Calculated properties

Ag₂F₉Fr₃ (P3̄m1, trigonal) / r2SCAN / electron density of states mass: 9.8 m_e / effective density of conduction states at 300 K: 7.7e+20 per cm³ / distance to the next conduction band of its spin: 0.19 eV / hole mass: 12 m_e / hole density of states mass: 14 m_e / effective density of valence states at 300 K: 1.3e+21 per cm³
Ge₃Pa (Pm3̄m, cubic) / r2SCAN / interband ε2 (0.5 eV): 70 / interband ε2 (0.75 eV): 29 / interband ε2 (1 eV): 17 / interband ε2 (1.25 eV): 18 / interband ε2 (1.5 eV): 22 / interband ε2 (2 eV): 21
As₂K₂O₇Pb (R32, rhombohedral) / r2SCAN shifted to the HSE06 gap / refractive index at 589 nm (across c): 1.77 / refractive index at 589 nm (along c): 1.75
CrIn₂O₆Sc (R3, rhombohedral) / r2SCAN+U / shear modulus: 84.6 GPa / Young's modulus: 221 GPa / Poisson ratio: 0.31 / density: 6.03 g/cm³ / hydrostatic bulk modulus: 186 GPa / universal anisotropy index: 0.08
Ga₆La₄O₁₅ (Ima2, orthorhombic) / HSE06 / calculated band gap: 4.73 eV
ZrTiAsP (P63mc) / r2SCAN / colour CIELAB (L*): 75 / colour CIELAB (a*): 0.00 / colour CIELAB (b*): 3 / colour CIELAB (C*): 3
C₃Lu₂N₆ (R32, rhombohedral) / r2SCAN / calculated least direct gap slope with log volume: 0.45 eV / hydrostatic bulk modulus: 73.5 GPa
Ag₂MgSr₆ (Immm, orthorhombic) / r2SCAN / magnetisation: 0.022 T / spin polarisation at Fermi level: 3 %
Ba₂CsI₆Na (R3, rhombohedral) / r2SCAN+rVV10 / formation energy: -1.82 eV/atom
AuPdTi₄ (P4/mmm, tetragonal) / r2SCAN / formation energy: -0.41 eV/atom
FeMnSbTi (F4̄3m, cubic) / r2SCAN / magnetisation: 0.82 T / spin polarisation at Fermi level: -74 %
MoCrFe4 (F-43m) / r2SCAN / electrons per atom (filled shells, Mo 4d): 5.3 / band centre from the Fermi level (filled shells, Mo 4d): -2.62 eV / electrons per atom (filled shells, Cr 3d): 5.1 / band centre from the Fermi level (filled shells, Cr 3d): -1.57 eV / electrons per atom (filled shells, Fe 3d): 6.7 / band centre from the Fermi level (filled shells, Fe 3d): -2.58 eV
MgAgAs-type AuLuSn / r2SCAN / shear modulus: 49.8 GPa / Young's modulus: 127 GPa / Poisson ratio: 0.28 / density: 11.3 g/cm³ / hydrostatic bulk modulus: 95.7 GPa / universal anisotropy index: 0.15
Al₉Co₃Sc₂ (Cmcm, orthorhombic) / r2SCAN / reflectance (450 nm): 53 % / reflectance (550 nm): 52 % / reflectance (633 nm): 52 % / reflectance (650 nm): 52 %
CaMg₂Zn (Cmcm, orthorhombic) / r2SCAN / permittivity at 633 nm (ε1): -18 / permittivity at 633 nm (ε2): 21
GaIr₂LaTi (I4̄m2, tetragonal) / r2SCAN / colour CIELAB (L*): 77 / colour CIELAB (a*): -3 / colour CIELAB (b*): 0.00 / colour CIELAB (C*): 3